Calculated properties

Al5W (space group No. 182), W_Al center, the 2b Al site by r2SCAN + dilute-defect thermodynamics (remark: not checked against measurements) -> effective defect formation energy in the stoichiometric compound at low temperature 1.64 eV
reaction Mo(Cp)* + O* → Mo(cyclo[CCHCHCHCH])* + OH* on Mo(110) by harmonic transition-state theory on optB88-vdW//rev-vdW-DF2 (remark: the same calculation in rev-vdW-DF2 missed its lab check on barriers; the barrier may be far too high, as the path may not begin at the reactant's lowest pose) -> log10 of the site-normalized forward rate constant in s⁻¹ at unit coverages, 200 °C -2.5, log10 of the site-normalized forward rate constant in s⁻¹ at unit coverages, 300 °C 0.2, log10 of the site-normalized forward rate constant in s⁻¹ at unit coverages, 400 °C 2.1, log10 of the reverse rate constant in s⁻¹ at 300 °C, per site at unit coverages 7.3
MoO2Cl2 on bare, buckled-dimer Si0.5Ge0.5(100) with p(2×2) periodicity, coverage 0.82 per nm², intact by ωB97M-V//r2SCAN+rVV10 (remark: the same calculation in r2SCAN+rVV10 missed its lab check; one random arrangement of the alloy; at best metastable, as a reacted form is lower in r2SCAN+rVV10) -> adsorption energy, defined as E(adsorbate/surface) − E(surface) − E(free adsorbate) -2.31 eV
LuNi2Ge2 (space group No. 139), (001) top surface, current along [100], single crystal with fully diffuse surfaces by r2SCAN + a Boltzmann size-effect model (remark: not checked against measurements; its bulk resistivity comes from a calculation that missed its lab check) -> 295 K resistivity of a square nanowire, 5 nm × 5 nm cross-section 58.9 μΩ·cm, 295 K resistivity of a square nanowire, 10 nm × 10 nm cross-section 44.6 μΩ·cm, 295 K resistivity of a square nanowire, 20 nm × 20 nm cross-section 37.3 μΩ·cm
amorphous InGaZnO4 quenched at 3 K/ps, O atom (bonded to 2 In, 1 Ga and 1 Zn; 3.20 Å from the defect) at interstitial H (charge -1; as H on metal; nearest metals In at 1.9 Å, Zn at 1.9 Å, Zn at 2.5 Å, In at 3.2 Å and In at 3.3 Å) by r²SCAN (remark: not checked against measurements; a learned potential made the glass; usually not the lowest form at this charge; includes a lasting rearrangement of the glass; without the cell's charged background, about 0.2 eV higher per unit of positive charge; with the core hole its sign may differ) -> O 1s XPS binding energy shift (initial-state approximation) referenced to the mean of all O sites in the defect-free film 0.16 eV, initial-state contribution to the O 1s binding energy shift, referenced to the same atom with no defect present 0.10 eV
electron-impact fragmentation of (CF3CO)2O gas into the anion CF3CO2⁻ and the cation CF3CO⁺, parent molecule: trifluoroacetic anhydride by PBE0-D3(BJ)//ωB97X-D3(BJ) (remark: not checked against measurements) -> thermodynamic threshold (T = 0 K) 8.21 eV
TaH adspecies on the Si termination of TaSi2(10-12) by rev-vdW-DF2 (remark: this method missed its lab check; the surface itself rearranges) -> formation energy relative to Ta(s) and H2(g) 0.32 eV
Ti2N (space group No. 136), lithium diffusion by exchange with a vacancy, on Ti's site, paired with a vacancy of Ti by RPBE on r2SCAN geometries (remark: not checked against measurements; activation energies built on it missed their lab check) -> migration barrier in all three dimensions 2.18 eV, highest saddle-point energy for solute jumps, relative to the most stable solute–vacancy pair 0.92 eV
amorphous 2:1:1 indium-gallium-zinc oxide, In atom (neighbours O at 2.09, 2.12, 2.19, 2.24 and 2.33 Å; H at 2.07 Å; nearest metal Zn at 3.05 Å; 2.07 Å from the defect) at interstitial H (charge 0; as H on metal; nearest metals Zn at 1.7 Å, In at 2.1 Å, Zn at 2.6 Å, In at 2.8 Å and In at 3.0 Å) by r²SCAN (remark: a learned potential made the glass; the structure isn't a minimum in HSE06; this method's Ga and In couplings were 30 to 70% too small in two measured radicals; the isotropic part lacks core polarization; this form is never the stable one in HSE06) -> a_iso(¹¹⁵In) -121 MHz, ¹¹⁵In hyperfine coupling tensor principal component (smallest in magnitude) -102 MHz, second-strongest principal hyperfine coupling to the indium-115 nucleus -128 MHz, largest-magnitude principal value of the ¹¹⁵In hyperfine tensor -131 MHz
initially bare Al(110), after adsorbing 17.8 F per nm², reaction HF(g) → F(surface) + 1/2 H2(g), 0.90 nm² cell by r2SCAN+rVV10 (remark: this method missed its lab check; a rebuilt layer, which a real surface needn't reach) -> mean energy of reaction for building up this coverage from zero -2.05 eV
amorphous In-Ga-Zn oxide (In:Ga:Zn = 3:1:2), O atom (bonded to 2 Ga and 1 Zn at 1.83 to 1.94 Å) (the lower in coupling of 2 such), defect-free, quenched sample 4 by r²SCAN (remark: such values missed their lab check; a learned potential made the glass) -> ¹⁷O quadrupole coupling constant (C_Q) 4.89 MHz, electric-field-gradient (EFG) asymmetry η 0.43
vacancy on an N site in a stack of m-ZrO2(010) with TiN(001) electrodes on both sides, 4.2 Å inside the electrode from interface 1, at a site bonded to 6 Ti, 9.2×10¹³ per cm² by LAK (remark: one site in one model; not checked against measurements) -> E_form (EF = electrode Fermi level, μ referenced to molecular N2) 2.63 eV
amorphous 1:1:4 indium-gallium-zinc oxide, O atom (bonded to 4 Zn at 1.87 to 2.14 Å), defect-free, quenched sample 1 by r²SCAN (remark: such values missed their lab check; a learned potential made the glass; the sign means little, as η is near 1) -> ¹⁷O quadrupole coupling constant (C_Q) -3.26 MHz, electric-field-gradient (EFG) asymmetry η 0.99
Zr vacancy on the Al/Zr-terminated (001) surface of CrB-type ZrAl, ideal cut by PBEsol + transition-state theory with r2SCAN vibrations (remark: the same calculation in r2SCAN missed its lab check on pure metals' adatoms; its lowest form is Al vacancy plus Al on Zr's site; uses lower magnetic states in which it wasn't relaxed; this ideal face wouldn't be stable in equilibrium) -> log10 of the defect diffusion coefficient along [100] in cm²/s at 300 °C -19.0, log10 of the surface mass-transport diffusivity δD (cm³/s) at 100 °C along [100], stoichiometric crystal -45.8, log10 of the surface mass-transport diffusivity δD (cm³/s) at 300 °C along [100], stoichiometric crystal -32.9, log10 of the surface mass-transport diffusivity δD (cm³/s) at 400 °C along [100], stoichiometric crystal -29.3
β-NiAl, Ni_Al center by RPBE (remark: not checked against measurements) -> one third of the trace of the isotropic elastic dipole tensor, Tr(P)/3 (positive if the defect expands the lattice) -2.5 eV
otherwise H-covered 4H-SiC(000-1) with bilayer steps, reaction SiHCl3(g) → SiCl3* + H* (dissociative adsorption; SiCl3 goes to the C atom and H to the Si atom) at an atom of a step's edge and a top atom bonded to it (bare Si and bare C), 2.62 nm² cell by ωB97M-V//r2SCAN+rVV10 (remark: not checked against measurements) -> adsorption energy prior to reaction, negative for binding -0.63 eV, reaction energy with the separated reactants as the zero of energy, to the product -3.42 eV
single Cu adatom at a close-packed step of Ir(100) by transition-state theory on r2SCAN+rVV10 (remark: this method missed its lab check on barriers) -> hopping rate per path along the step edge, at its foot, at 25 °C 270 s⁻¹, hopping rate per path along the step edge, at its foot, at 100 °C 32000 s⁻¹, hopping rate per path along the step edge, at its foot, at 250 °C 7.6e+06 s⁻¹, hopping rate per path along the step edge, at its foot, at 400 °C 1.6e+08 s⁻¹
bare (110)-oriented tungsten surface, F atom (in F5W; bonded to W) of the adsorbed product of the step WF6 → WF5* + F*, coverage 0.88 per nm² by PBEsol ΔSCF on r2SCAN+rVV10 geometries (remark: its lab check passed, but had no case like this; the product may have lower forms) -> BE(F 1s) relative to the Fermi edge with single-line experimental calibration 683.22 eV
Cl-atom loss on electron ionization of gaseous SiCl3(SH) (products: SiCl2(SH)⁺ + Cl + 2 e⁻) by ωB97M-V//ωB97X-D3(BJ) (remark: not checked against measurements) -> thermodynamic threshold (T = 0 K) 11.98 eV
the reaction SiHCl3* → SiCl3* + H* on Si-terminated tetragonal MoSi2(112) precovered with 16.9 F per nm², 1.24 nm² cell by harmonic transition-state theory on optB88-vdW//rev-vdW-DF2 (remark: the same calculation in rev-vdW-DF2 missed its lab check on clean surfaces' barriers; the surface itself rearranges; the layer rearranges into a higher form than its reference, and a lower one may exist; may include a further rebuilding of the surface; further bonds break past the saddle) -> log10 of the forward rate constant in s⁻¹ at 200 °C -23.1, log10 of the forward rate constant in s⁻¹ at 300 °C -16.9, log10 of the forward rate constant in s⁻¹ at 400 °C -12.6, log10 of the reverse rate constant in s⁻¹ at 300 °C, per site at unit coverages -5.7, decadic logarithm of the reactive sticking coefficient at 300 °C in the absence of blocking by the layer -28.6
dried amorphous SiO2, with strained, exposed Si and 1.4 free OH per nm², reaction aniline → NHPh* + H* (by N-H scission, opening one of the surface's Si-O bonds), 1.45 nm² cell by ωB97M-V//r2SCAN+rVV10 with a CCSD(T) cluster correction (remark: not checked against measurements; one patch of a glass that a learned potential made; the slab has a lower form) -> reaction energy from the separated reactants to the adsorbed products -2.07 eV
hexagonal GaN, Zr_Ga center by HSE06 (remark: a further charge may be stable; this method missed its lab check) -> upper limit of the stable charge-state range 1 e, lower limit of the stable charge states 0.00 e
ionizing electron–molecule collision e + Ge(SH) → SH + Ge⁺ + 2e in the gas phase by CCSD(T)//ωB97X-D3(BJ) (remark: not checked against measurements) -> thermodynamic threshold (T = 0 K) 11.06 eV
amorphous Si3N4 with surface densities of 4.3 NH2 and 4.3 NH per nm², reaction N-H* + LaCp3 → N-La(C5H5)2* + CpH (LaCp3 = tris(cyclopentadienyl)lanthanum), 1.16 nm² cell, gas at 10 Pa by transition-state theory on optB88-vdW//r2SCAN+rVV10 (remark: r2SCAN+rVV10 missed its lab check on sticking probabilities; crowded by its periodic images; its edge-sharing tetrahedra may be unusually reactive; one patch of a glass that a learned potential made; the slab has a lower form) -> log₁₀ of the net reaction rate per surface site (s⁻¹) at 150 °C, side reactions ignored 3.4, log₁₀ of the net reaction rate per surface site (s⁻¹) at 250 °C, side reactions ignored 4.1, log₁₀ of the net reaction rate per surface site (s⁻¹) at 350 °C, side reactions ignored 4.0, log₁₀ of the net reaction rate per surface site (s⁻¹) at 450 °C, side reactions ignored 3.8